First-principles data

Compound & Case & Theory & Remark & Result \\
\hline
the reaction C2H2* → 2 CH* on Ru(10-15) & - & optB88-vdW//rev-vdW-DF2 & not checked against measurements & ΔE of reaction with adsorbates at infinite separation -0.31 eV \\
Al(CH$_{3}$)F$_{2}$* dissociation into AlF$_{2}$* and CH$_{3}$* on Mo(110) & - & rev-vdW-DF2 & this method puts whole depositions too far uphill & ΔE of reaction with adsorbates at infinite separation -0.31 eV \\
*SiH$_{3}$SiH$_{2}$SiH$_{2}$ → *SiH$_{2}$SiH$_{2}$ + *SiH$_{3}$ on the Si-terminated (10$\bar{1}$2) facet of NbSi$_{2}$ & - & r2SCAN+rVV10//rev-vdW-DF2 & not checked against measurements; an adsorbate has partly split & ΔE of reaction with adsorbates at infinite separation -0.85 eV \\
dried amorphous SiO$_{2}$ surface exposing strained Si sites (free OH density 1.4 nm⁻²) & reaction PH2(tBu) → PH(tBu)* + H* (opening one of the surface's Si-O bonds; PH2(tBu) = (tert-butyl)phosphine), simulation cell cross-section 1.45 nm² & rev-vdW-DF2//r2SCAN+rVV10 & not checked against measurements; one patch of a glass that a learned potential made; the slab has a lower form & ΔE$_{r}$ for forming the adsorbed products from the non-interacting reactants -0.66 eV \\
Ge-terminated Si(001)-(2×1), clean apart from the reaction site, with Ge as the top atomic layer & reaction SnH2* → Sn* + H2(g) (elimination from an adsorbed fragment; the group's H leaves with one of its own H atoms) bridging the two atoms of one dimer (Ge and Ge), periodic surface cell, 2.36 nm² & rev-vdW-DF2//r2SCAN+rVV10 & not checked against measurements; the surface rearranged as it relaxed & ΔE$_{rxn}$ (separated products) -0.35 eV; energy of reaction to the adsorbed products (desorption not included) -0.42 eV; E$_{des}$ (product) 0.08 eV \\
reaction SiCH3* → CH3* + Si* on Si-terminated C49-TiSi2(021) (axes a < c < b) & - & optB88-vdW//rev-vdW-DF2 & not checked against measurements & ΔE of reaction with adsorbates at infinite separation -0.01 eV \\
the reaction CH2CCHCH* + O* → CH2CCHC* + OH* on Rh(111) & - & optB88-vdW//rev-vdW-DF2 & not checked against measurements & ΔE of reaction with adsorbates at infinite separation 0.29 eV \\
a-Si$_{3}$N$_{4}$ surface bearing 4.3 NH$_{2}$ groups and 4.3 NH groups per nm² & reaction [C5HF6O2]* + HfCp(NMe2)3 → NMe2* + [C5HF6O2]Hf(C5H5)(NMe2)2 (HfCp(NMe2)3 = (cyclopentadienyl)tris(dimethylamido)hafnium) at a full inhibitor layer of hexafluoroacetylacetone (enol) (bound by Hhfac + NH2* → C5HO2F6* + NH3; 1.7 per nm²), simulation cell cross-section 1.16 nm² & rev-vdW-DF2//r2SCAN+rVV10 & not checked against measurements; its edge-sharing tetrahedra may be unusually reactive; one patch of a glass that a learned potential made; the slab has a lower form & ΔE$_{r}$ for forming the adsorbed products from the non-interacting reactants -0.74 eV; reaction energy from the separated reactants to the separated products -0.71 eV \\